Computed values

crystal	space group	method	ρ [g/cm3]	crystal binding energy relative to isolated atoms [eV per atom]
orthorhombic Y2TiO5	No. 62	DFT (r2SCAN)	4.92	7.10